Computed values

SeS (space group P1), +1% biaxial strain in the (001) plane by HSE06+D3 => volume 29.6 Å³ per atom